First-principles data

AgZn<sub>2</sub>BO<sub>4</sub> in I-42m by r2SCAN → average electron effective mass 0.30 m_0